Computed values

alpha-quartz SiO2 (No. 154), Re-on-Si substitution, net spin moment: 4 μB for charge -1, 3 μB for charge -2, metastable defect configuration for charge -1 by HISS (remark: one vibration describes it poorly; such values missed their lab check) -> Huang–Rhys factor for lattice relaxation after the charge-state change -2 → -1, evaluated in charge state -1 89, effective phonon energy ħΩ in charge state -1, along the -1/-2 configuration coordinate 36 meV, Huang–Rhys factor for lattice relaxation after the charge-state change -1 → -2, evaluated in charge state -2 55, effective phonon energy ħΩ in charge state -2, along the -1/-2 configuration coordinate 43 meV, emission FWHM at 0 K for hole capture in charge state -2 0.53 eV